Calculated properties

When MoTi2HfN4 in P3m1 is calculated with PBE, the formation energy per atom is -1.2 eV per atom.